Simulation summary

Formula	Space group	Theory	Remark	Result
Pt7InB2	C222	DFT (r2SCAN)	metallic, and in good metals electrons carry most of the heat	B/G ratio 3.68; longitudinal elastic wave velocity (v_l) 4.28 km/s; v_t 1.91 km/s; average speed of sound 2.15 km/s; Θ_D 264 K; κ_L,min 0.76 W m⁻¹ K⁻¹
KAgF₄	I4/mcm, #140	r²SCAN+SOC	-	VB spin splitting 0.00 meV; VB spin-splitting coefficient α 0.00 eV Å; spin-splitting energy ΔE (CB) 0.00 meV; conduction-band spin-splitting coefficient α 0.00 eV Å
Ca₂MnF₆	P4₂/mnm, #136	r²SCAN+U	-	Mn 3d orbital occupancy per atom 5.1; occupied Mn 3d band centre relative to the VBM -1.62 eV; F 2p orbital occupancy per atom 5.8; occupied F 2p band centre relative to the VBM -3.96 eV
Na₄AgAt₅	R-3m, #166	r²SCAN+rVV10	-	Ag-site V_zz 0.76 ×10²¹ V/m²; asymmetry parameter of the electric field gradient at Ag 0.00
Mg6RhSn2	P-62m	DFT (r2SCAN)	-	L* value 83; colour parameter a* 3; CIELAB b* 2; CIELAB chroma 3
BaLa₂Se₄	Cmcm, #63	r²SCAN+rVV10	-	occupied Se 4p band centre relative to the VBM -1.33 eV
Mg14CdZnO16	P4/mmm	DFT (r2SCAN)	-	DOS effective mass m_d* of the conduction band 0.35 mₑ; effective density of states in the conduction band at 300 K 5.3e+18 cm^-3; energy separation to the next conduction band 2.02 eV; hole effective mass 1.4 mₑ; density-of-states mass m_d* for holes 2.2 mₑ; N_v at 300 K 8.5e+19 cm^-3
LaAuSb	P6₃/mmc, #194	r²SCAN+rVV10	-	Im ε_inter at ħω = 3 eV 15; Im ε_inter at ħω = 5 eV 8.5
RhSnBi	F-43m, #216	DFT (r2SCAN)	-	V/N 23 A^3/atom
Cu2ZrSe2S	C2/m	r²SCAN shifted to the HSE06 gap	-	calculated absorption onset energy minus bandgap 0.30 eV; lowest photon energy with direct absorption coefficient α_dir ≥ 10 μm⁻¹ 2.12 eV; α_dir(589 nm) 9.5 per μm; theoretical maximum power conversion efficiency of a 0.5 μm thick solar cell from direct absorption 24.1 %
MnCr2GeSe6	R3	DFT (r2SCAN)	-	hole effective mass in the ab plane 0.76 mₑ; m*_h,∥c 1.9 mₑ
ZnInF₃	Cmcm, #63	r²SCAN+rVV10	-	Zn 3d orbital occupancy per atom 10; occupied Zn 3d band centre relative to the VBM -6.09 eV; In 5s orbital occupancy per atom 1.4; occupied In 5s band centre relative to the VBM -3.55 eV; In 5p orbital occupancy per atom 0.8; occupied In 5p band centre relative to the VBM -4.13 eV
WFe₃Pd₁₂	P4/mmm, #123	hybrid DFT (HSE06)	-	calculated E_g 0.0 eV
ZrFe₅	P6/mmm, #191	DFT (r2SCAN)	-	closest Fe–Fe contact distance 2.44 Å; closest Zr–Fe contact distance 2.84 Å
SrMgIn₂	Cmcm, #63	DFT (r2SCAN)	-	N_4d(E_F) of Sr in states/(eV·Sr atom) 0.47; N_5s(E_F) of In in states/(eV·In atom) 0.070; N_5p(E_F) of In in states/(eV·In atom) 0.42
Sr₂Au₂In₃	C2/m, #12	DFT (r2SCAN)	-	heat of formation -0.6 eV atom⁻¹